[r2SCAN+rVV10] unsaturated bond on a Ga atom bonded to three N atoms, close to the interface of SiO2 on the polar faces of Al0.25Ga0.75N, 0.6 Å into the Al0.25Ga0.75N from interface 1, the metal face, (0001), of Al0.25Ga0.75N against SiO2, total charge 0, reaction: Ga• + HCl → Ga-Cl + H (remark: one path at one site in one model; may include a change elsewhere in the stack; not checked against measurements): ΔE_rxn (separated reactants → separated products) = -0.22 eV